DFT results

According to HSE, a substitutional Zn impurity at the C site in 4H-SiC (4H, C(h) site, neutral charge state, 2 unpaired electrons) (remark: its small supercell probably lowers the symmetry; from a small supercell, whose images affect the defect strongly) has a distance between Zn and its nearest Si neighbour of 2.12 Å, a k_stretch(Zn–Si) for the nearest Si of 15.8 eV/Å², a distance from Zn to each of its 2nd to 4th closest Si neighbours of 2.17 Å and a k_stretch(Zn–Si) for the 2nd–4th closest Si atoms to Zn of 11.7 eV/Å².
At the RPBE level, the Ti vacancy on Al/Ti-terminated L10 TiAl(110) (ideal bulk-truncated surface) (remark: not checked against measurements; uses lower magnetic states in which it wasn't relaxed) shows an effective formation energy (stoichiometric bulk reference, 300 °C) of 1.03 eV.
At the rev-vdW-DF2 level, Bi substituting for Sn in free-standing monolayer 1T-SnSe₂ (remark: such values missed their lab check) shows a trap level E_t − E_v (0/+1) of 0.11 eV, a trap depth E_c − E_t (0/+1) of 0.60 eV, a vacuum-aligned ε(+1/0) of -6.06 eV, a trap level E_t − E_v (-1/0) of 0.33 eV, a trap depth E_c − E_t (-1/0) of 0.38 eV and a vacuum-aligned ε(0/-1) of -5.85 eV.
According to DD-r2SCAN, Li on Zn's site next to a vacancy of O in InGaZnO4 (P2/m) (with its cations ordered, in its lowest form at each charge) (remark: not checked against measurements) has a minimum eigenvalue of the elastic dipole tensor P(q = +1), electron chemical potential at the VBM (positive for a defect that expands the host) of -3.7 eV, an intermediate principal value of the elastic dipole tensor (positive = expansive) for charge state +1, Fermi level at the VBM of -0.7 eV and an elastic dipole tensor, max. principal value (q = +1, E_F at VBM, > 0 for expansion) of 1.0 eV.
According to optB88-vdW//r2SCAN+rVV10, the reaction [C4H7O]* + RuCp2 → C5H5* + [C4H7O]Ru(C5H5)* (RuCp2 = bis(cyclopentadienyl)ruthenium) at a full inhibitor layer of butanal (bound by butanal → C4H7O* + ½ H2; 5.6 per nm²), less one molecule per cell, on clean (100)-oriented TiN surface (surface cell area 1.78 nm²) (remark: not checked against measurements; from a constrained structure, not a true saddle; the constraint may raise the top) has an E_TS relative to the separated reactants of 2.73 eV and an E_a from the adsorbed state of 3.48 eV.
According to r²SCAN, an O atom (neighbours Ga at 1.86 Å (which has 3 O), In at 2.13 Å (5 O), In at 2.21 Å (5 O); 1.88 Å from the defect) at an O vacancy holding one H (charge -1; as H on metal; the missing O was bonded to 3 In and 1 Ga; nearest metals Ga at 1.3 Å, In at 1.7 Å, In at 2.6 Å, In at 2.6 Å and In at 3.7 Å) in non-crystalline In-Ga oxide of metal composition In:Ga = 3:1 (remark: such values missed their lab check; a learned potential made the glass; metals trap two of the electrons, and in HSE06 such forms are almost never as stable as charge +1; the sign means little, as η is near 1) has a NQCC C_Q for ¹⁷O of 4.01 MHz and a quadrupole asymmetry parameter η of 0.94.
According to r2SCAN+rVV10, zinc blende AlN with compensating vacancies on 2.08% of the cation sites and compensating vacancies on 2.08% of the N sites (stress-free, Al47N47 cell) has a mean net Bader charge of Al of 2.49 e and a mean net Bader charge of N of -2.49 e.
According to scalar-relativistic CCSD(T), an isolated pair of neutral S and Ta atoms (lowest electronic state found, classical scattering by the repulsive part of the potential, by centre-of-mass energy) (remark: not checked against measurements; less sure, as one determinant describes the pair poorly) has a transport cross-section σ_tr at E = 100 eV of 4.04 Å², a transport cross-section σ_tr at E = 300 eV of 2.50 Å² and a transport cross-section σ_tr at E = 1000 eV of 1.32 Å².
According to rev-vdW-DF2, CHCHCHCCH* → CHCHCCH* + CH* on the Ni/Si-terminated NiSi(010) surface (b < a < c) (remark: not checked against measurements) has a ΔE of reaction with adsorbates at infinite separation of -0.25 eV.
According to r2SCAN+rVV10, the reaction O-Hf(NEtMe)3* + H2O → O-Hf(NEtMe)2(OH)* + HNEtMe (co-reactant's ligand exchange; following O-H* + Hf(NEtMe)4 → O-Hf(NEtMe)3* + HNEtMe; the grafted Hf is bonded to one O and one OH of the surface) on hydroxyl-covered (0001) face of hexagonal La₂O₃ with an areal density of 10.0 OH nm⁻² (1.20 nm² supercell) has a transition-state interatomic distance of the H–N bond made in the reaction of 1.39 Å, a transition-state interatomic distance of the Hf–O bond made in the reaction of 2.91 Å, a transition-state interatomic distance of the O–H bond broken in the reaction of 1.15 Å, a transition-state interatomic distance of the Hf–N bond broken in the reaction of 2.24 Å and a lower-bound estimate of the transition structure's imaginary frequency of 517 cm⁻¹.
According to r2SCAN+rVV10 on rescaled rev-vdW-DF2 geometries, outward C diffusion at NiAl(110) (Al/Ni termination) (1.4 C nm⁻², initial state: lowest-energy site 2.15–4.3 Å deep, final state: lowest-energy site ≤ 2.15 Å deep) (remark: not checked against measurements; a whole plane shifted sideways, so it may depend on the slab's size) has an overall activation energy (no ZPE) of 0.10 eV.
According to B2GP-PLYP-D3(BJ)//ωB97X-D3(BJ), the gas-phase dissociative ionization e⁻ + toluene → Ph⁺ + CH3 + 2 e⁻ (remark: this method's mean absolute error is over its lab check's limit) has a 0 K thermochemical threshold energy of 12.51 eV.